With r²SCAN-D4/SMD//B3LYP-D4 with 12 explicit outer waters, we obtain for the solution-phase equilibrium [Au(C₂O₄)(H₂O)]⁻ ⇄ [Au(C₂O₄)(OH)]²⁻ + H⁺ (solvent: water) (ligand, in any protonation state: oxalate) (remark: the same calculation in ωB97M-V/SMD missed its lab check; the method's mean absolute error on like measurements is 2.6 log units) a pKa at 25 °C of 6.7.
With optB88-vdW//rev-vdW-DF2, we obtain for the reaction Co(tmeda)Cl2(g) + 3 AlH(CH3)2(g) → CoAl(s) + 2 AlH(CH3)Cl(g) + 4 C2H4(g) + 2 HCN(g) + 11/2 H2(g) (tmeda: tetramethylethylenediamine) (remark: this method missed its lab check, putting depositions too far uphill) an electronic reaction energy of 4.10 eV, a reaction free energy with each gas at 1 bar (200 °C) of -3.22 eV, a reaction free energy with each gas at 1 bar (300 °C) of -4.47 eV and a reaction free energy with each gas at 1 bar (400 °C) of -5.72 eV.
With RPBE on rescaled r²SCAN geometries, we obtain for one additional S atom incorporated in an amorphous WN matrix (in one cell, at the most stable site, with nearby atoms W 2.50, W 2.52, W 2.53, W 2.59, N 2.63, W 2.65, N 2.70, W 2.77, N 2.80 Å away, without zero-point energy) (remark: not checked against measurements; a learned potential made the glass) a solution energy at the most stable site (per atom, from triplet S2 gas) of -0.85 eV.
With r²SCAN ΔSCF on HSE06 geometries, we obtain for a Ga atom (bonded to 4 O at 1.79 to 1.92 Å; 2.3 Å from the defect's centre; 2.0 Å into the amorphous InGa3Zn2O8 from the interface) at an O vacancy with added 2 F (charge 0; 2.4 Å into the amorphous InGa3Zn2O8 from the interface) in a stack of all-amorphous HfO₂-on-InGa₃Zn₂O₈ stack (remark: atoms' shifts narrowly missed their lab check; one small model of the interface) a core-level Ga 2p binding-energy shift (relative to the same atom without the defect) of 0.36 eV.
Calculations on the N-O pair (NP–OP) in zinc blende GaP (space group F4̄3m, no. 216) (charge -1, atom: O with 3 Ga at 1.93 to 2.02 Å, part of the defect) with HSE06 ΔSCF on r²SCAN geometries (remark: such values missed their lab check; one k-point can split like atoms by about 0.3 eV) yield a core-level O 1s binding-energy shift (relative to O on P's site at charge +1) of -1.11 eV.
Calculations on the reaction Rh(EtCp)(cod)* → Rh(cyclo[C(CHCH3)CHCHCHCH])(cod)* + H* on Rh(111) (cod: 1,5-cyclooctadiene) with harmonic transition-state theory on RPBE//rev-vdW-DF2 (remark: an adsorbate's ring lies on the surface, and has nearly left its metal) yield a log10 of the backward rate constant in s⁻¹ (300 °C, per site at unit coverages) of 2.9.
With transition-state theory with Eckart tunneling on ωB97M-V//ωB97X-D3(BJ), we obtain for the gas-phase protolysis MoI4 + (CH3)3CNH2 → Mo((CH3)3CNH)I3 + HI (remark: this method missed its lab check on rates) a log10 of the reaction probability per collision (100 °C, high-pressure limit) of -11.4, a log10 of the reaction probability per collision (200 °C, high-pressure limit) of -10.3, a log10 of the reaction probability per collision (300 °C, high-pressure limit) of -9.5 and a log10 of the reaction probability per collision (400 °C, high-pressure limit) of -8.9.
With r²SCAN+rVV10, we obtain for W substituting for Si at the coincidence interface of C54 TiSi₂(001) with two sheets of graphene (area per solute 0.59 nm², surface cells matched 1:4, θ = 0.1°, ε_graphene = -2.8% and -3.4%, a < b < c convention) (remark: the same calculation in r2SCAN missed its lab check; an idealized interface, with no sites tried inside the graphene; may depend strongly on the coverage; the fracture surfaces are metastable) a Rice-Wang change in the work of separation per solute atom (negative if embrittling) (solute on the TiSi2 fracture surface) of -0.23 eV and a change in the work of separation per area (solute on the TiSi2 fracture surface) of -0.06 J/m².
Calculations on an In atom (bonded to 5 O; to 6 O without the defect; 2.84 Å from the defect) at an O vacancy holding one H (charge -1; as H on metal; the missing O was bonded to 2 In and 2 Zn; nearest metals Zn at 1.7 Å, Zn at 1.9 Å, In at 2.4 Å, Zn at 2.5 Å and Ga at 3.2 Å) in amorphous In-Ga-Zn oxide (In:Ga:Zn = 3:1:1) with HSE06 on r²SCAN geometries (remark: such values missed their lab check, which had only other elements; a learned potential made the glass; it may ionize in a larger cell; metals trap two of the electrons, and in HSE06 such forms are almost never as stable as charge +1; includes a lasting rearrangement of the glass) yield a quadrupole coupling C_Q of ¹¹⁵In of -99 MHz.
With r²SCAN+rVV10, we obtain for a gain peak (mostly the umbrella of CH3 bonded to Mo) in the infrared difference spectrum (after less before, reacting groups only, field normal to the surface, 20 cm-1 line width) of the step O-MoCl4* + AlMe3 → O-MoMeCl3* + AlMe2Cl (earlier: MoCl5 binds at O-H and loses Cl as HCl) on (101)-oriented alpha-cristobalite SiO₂ with 4.9 Q3 Si-OH surface sites per nm² (supercell cross-section 1.6 nm²) (remark: such values missed their lab check in r2SCAN+rVV10; the product may have lower forms) a harmonic wavenumber of 1182 cm-1.
With r²SCAN ΔSCF on r²SCAN+rVV10 geometries, we obtain for a surface Ti atom (bonded to H and 9 Ti; 0.1 Å below the adsorbate-free surface's top heavy atom; one of 2 alike) beside the adsorbed product of the step SiH4 → SiH3* + H* on bare Ti(0001) (coverage 0.84 per nm²) (remark: its lab check passed, but had no case like this; the product may have lower forms) a core-level Ti 2p3/2 binding energy (from the Fermi level, calibrated to one measured line) of 453.72 eV, a core-level Ti 2p3/2 binding-energy shift (relative to the substrate's own line) of -0.01 eV, an initial-state part of the Ti 2p3/2 shift (relative to the substrate's own line) of 0.16 eV and a final-state (screening) part of the Ti 2p3/2 shift (relative to the substrate's own line) of -0.17 eV.
Calculations on Ti-site K in amorphous TiB₂ (arithmetic mean over sites) with RPBE on r²SCAN geometries (remark: not checked against measurements; a learned potential made the glass; some hops differ from the host atom's; sites were chosen for an easy hop of the host's atom) yield a binding energy to a neighbouring Ti vacancy (positive if they attract) of 0.63 eV and an activation energy of the vacancy hop relative to Ti's own (barrier difference less binding) of -1.65 eV.
With LAK on r²SCAN geometries, we obtain for a Ga atom (bonded to 4 O; 3.58 Å from the defect) at interstitial H (charge -1; as H on metal; nearest metals In at 1.8 Å, In at 1.9 Å, Ga at 2.9 Å, Ga at 3.0 Å and Ga at 3.1 Å) in non-crystalline In–Ga–Zn oxide with [In]:[Ga]:[Zn] = 3:2:1 (remark: such values missed their lab check; a learned potential made the glass; usually not the lowest form at this charge; includes a lasting rearrangement of the glass; the sign means little, as η is near 1) a quadrupole coupling C_Q of ⁷¹Ga of -20.3 MHz.
With HSE06, we obtain for a regular Si-Si bond adjacent to the SiO₂-on-relaxed-Si₀.₅Ge₀.₅(001) interface (0.7 Å into the Si0.5Ge0.5 from interface 2, total charge +1, reaction: Si-H-Si → Si-Si + H on a nearby anion) (remark: one path at one site in one model; the products have a lower arrangement; not checked against measurements) a reverse barrier of 1.42 eV and a reaction energy (final less initial state) of 0.41 eV.
Calculations on Pt at an interstitial site (Ptᵢ) in cubic magnesium zinc selenide MgZn₇Se₈ (space group F4̄3m, no. 216) (alloy with an ordered atomic arrangement) with HSE06 yield a distance from the Pt atom to its nearest neighbour, Se (charge +2) of 2.57 Å, a distance from the Pt atom to its nearest neighbour, Se (charge +1) of 2.36 Å and a distance from the Pt atom to its nearest neighbour, Zn (charge 0) of 2.37 Å.
Calculations on a homoepitaxial Nb adatom at a close-packed step on Nb(110) with transition-state theory on r²SCAN+rVV10 with PBEsol's prefactor (remark: this method missed its lab check on barriers; the slab's magnetism may be an artefact) yield a rate per path of hopping on the terrace (25 °C) of 1.2e+08 s⁻¹, a rate per path of hopping on the terrace (100 °C) of 7.9e+08 s⁻¹, a rate per path of hopping on the terrace (250 °C) of 6.8e+09 s⁻¹ and a rate per path of hopping on the terrace (400 °C) of 2.3e+10 s⁻¹.